compound; symmetry; system; method; remark; result
NiSnO3; R-3; (10-11) surface, 8.6 Å film; r2SCAN; -; conduction band minimum below the vacuum level 5.31 eV
Ga3AlPAs3; P3m1; -; HSE12; -; "calculated widest DOS gap near the Fermi level E_F 1.998 eV; calculated ε(lowest unoccupied) − ε(highest occupied) 1.998 eV"
YGe3; Cmcm; (110) surface, 3.9 Å film; MACE-MPA-0 (machine-learned potential); -; E_surf 0.98 J m-2
CdHgZn2Te4; Cm; (010) facet, 8.8 Å film; HSE06; -; calculated electronic band gap 2.22 eV
K2Li4AsSb; Pmm2; Si at the Sb position, 1 in 4; r2SCAN; -; "calculated widest DOS gap near the Fermi level E_F 0.430 eV; calculated ε(lowest unoccupied) − ε(highest occupied) 0.354 eV"
Ba3In2Bi4; C2/m; -; PET-OMAD-S (machine-learned potential); -; E_form -0.65 eV/atom
stannite Cu2CdGeSe4; -; Nb at the Cd position, 1 in 4; HSE06; -; calculated ε(lowest unoccupied) − ε(highest occupied) 0.000 eV
LiVSi2O6; C2/c; (001) facet, 9.9 Å film; HISS; -; net magnetic moment μ 0.20 μ_B/atom
LaY2Ir7Cu2; C2/m; Ca at the Y position, 1 in 6; r2SCAN+SOC; doubtful: it includes the strain energy of another functional's geometry; substitution energy 1.09 eV
Zr3SnN; Cmcm; Al at the Sn position, 1 in 6; r2SCAN; -; D(E) averaged from about 0.4 eV below to about 0.4 eV above E_F 0.473 states/eV per atom
TaVCdBr6; Cm; -; rev-vdW-DF2; -; calculated electronic band gap 0.00 eV
CaV2O6; C2/m; In at the vanadium position, 1 in 6; AM05+U; -; "total spin moment m_s of the cell 1.999 μB; largest local spin magnetic moment μ_spin 0.701 μB"
BaYb2NiO5; Immm; (100) facet, 7.4 Å film; PBEsol; "doubtful: the cells may be in different spin or electronic states, so their differences needn't come from the stated change; 4f moments left out"; largest local spin magnetic moment μ_spin 0.807 μB
Bi2In2Sb2Se9; C2/m; -; r2SCAN+D3(BJ); -; E_form -0.46 eV/atom
BaPb3; R-3m; (0001) facet, 22.9 Å film; r2SCAN; -; work function 3.02 eV
VCoPtPd; I-4m2; -; r2SCAN; doubtful; net magnetic moment μ 0.09 μ_B/atom
Sc3InAl4N8; Cm; Ge at the Al position (site 4 of 4), 1 in 8; HSE06; -; "calculated widest DOS gap near the Fermi level E_F 2.220 eV; calculated ε(lowest unoccupied) − ε(highest occupied) 0.000 eV"
YInSe2; R-3m; neutral missing Y atom, 28-atom cell; HSE06; -; "calculated widest DOS gap near the Fermi level E_F 1.242 eV; calculated ε(lowest unoccupied) − ε(highest occupied) 0.000 eV"
Zr2Ti3N5; Immm; (010) facet, 6.6 Å film; r2SCAN+SOC; doubtful; D(E) averaged from about 0.2 eV below to about 0.2 eV above E_F 0.457 states/eV per atom
SrAl2; P6/mmm; -; LDA; -; "D(E) averaged from about 0.2 eV below to about 0.2 eV above E_F 0.538 states/eV per atom; average band velocity magnitude at E_F 6.253 10⁵ m/s"
Hf2VPt; P4/mmm; -; PBEsol+DMFT; -; calculated electronic band gap 0.00 eV
Au2SnSb; R3m; (11-20) surface, 6.2 Å film; r2SCAN; -; E_surf 0.51 J m-2
Pd2Au2Bi; P4/mbm; (100) facet, 14.5 Å film; LDA; doubtful: it includes the strain energy of another functional's geometry; E_surf 1.36 J m-2
Hg5O4Br2; Ibam; neutral Hg vacancy (site 2 of 3), 44-atom cell; HSE06; -; "calculated widest DOS gap near the Fermi level E_F 1.291 eV; calculated ε(lowest unoccupied) − ε(highest occupied) 0.000 eV"
PbP2O6; P21/c; -; WC; -; "calculated widest DOS gap near the Fermi level E_F 4.561 eV; calculated ε(lowest unoccupied) − ε(highest occupied) 4.561 eV"
Fe5Pt4Ni; Pmmm; (110) surface, 6.5 Å film; PBEsol; -; work function 5.14 eV
Mn3Fe2Co; Cmm2; -; r2SCAN; "doubtful: it relaxed to a cell whose proportions differ from the given one's by over 8%; without LO-TO splitting"; highest-frequency Γ mode without LO–TO splitting 269 1/cm
Ba6SnGeO2; Fm-3m; -; LDA; -; "G_H 28.27 GPa; VRH-averaged elastic modulus E 70.38 GPa; max. Γ phonon freq. (computed cell) 314.4 1/cm; Poisson's ratio (Hill) 0.245; longitudinal wave velocity of the polycrystalline aggregate 3.772 km s⁻¹; v_t (polycrystal) 2.193 km s⁻¹"
VAu3; Pmmn; W at the vanadium position, 1 in 8; TM; doubtful: it includes the strain energy of another functional's geometry; substitution energy 1.78 eV
HfTi5Si4; P4/m; -; SOGGA; -; "D(E) averaged from about 0.4 eV below to about 0.4 eV above E_F 0.725 states/eV per atom; excess enthalpy over a mechanical mixture of P4/mbm Hf3Si2 and P4/mbm Ti3Si2 17.09 meV/atom"
Nb4Al2CN; P-3m1; -; MS2; -; D(E) averaged from about 0.4 eV below to about 0.4 eV above E_F 0.359 states/eV per atom
TaRu5Al4; P4/mmm; neutral Ru-on-Ta antisite, 40-atom cell, from the pure elements; MACE-MPA-0 (machine-learned potential); -; E_f 1.68 eV